First-principles data

BeCd3Zn2S6 in P3m1, Ag substituting for Cd (site 1 of 3), 1 in 9 by DFT-r2SCAN => energy of substitution 1.98 eV
C3NTi4 in Pm-3m, oxygen substitutional on nitrogen, 1 in 4 by SevenNet-l3i5 (machine-learned potential) => energy of substitution -2.02 eV
Al2As5GaIn2 in Cm, selenium substitutional on arsenic (next to 1 Al and 3 In), 1 in 15 by revPBE (remark: doubtful: it includes the strain energy of another functional's geometry) => energy of substitution 0.02 eV
Cu2O in Pn-3m, Pd substituting for Cu, 1 in 32 by DFT-r2SCAN => energy of substitution 0.48 eV
stannite Cu2CdSnSe4 in I-42m, V substituting for Sn, 1 in 4 by DFT-PBEsol => energy of substitution 0.00 eV
carbon (C) in R-3m, substitutional nitrogen, under +0.5% of biaxial strain in the (111) plane, 1 in 32 by DFT-PBE (remark: doubtful: it includes the strain energy of another functional's geometry) => energy of substitution 4.48 eV
α-trisilicon tetranitride, gallium substitutional on silicon (site 1 of 2), 1 in 12 by rSCAN (remark: doubtful: it includes the strain energy of another functional's geometry) => energy of substitution 4.05 eV
A15 GaNb3 in Pm-3n, zinc substitutional on gallium, 1 in 8 by DFT-PBEsol => energy of substitution 0.87 eV
ordered Si0.75Ge0.25O2 in Cmmm, gallium substitutional on silicon (site 2 of 2), 1 in 6 by DFT-r2SCAN => energy of substitution 4.63 eV
chromium disilicide (CrSi2) in I4/mmm, vanadium substitutional on chromium, 1 in 9 by vdW-DF (remark: doubtful: it includes the strain energy of another functional's geometry) => energy of substitution -0.20 eV
GaInO6Zn3 in R3m, tin substitutional on indium, 1 in 4 by MACE-MPA-0 (machine-learned potential) => energy of substitution 0.11 eV
Al3As2P in Imm2, tellurium substitutional on phosphorus, 1 in 5 by PET-OMat-S (machine-learned potential) => energy of substitution 0.92 eV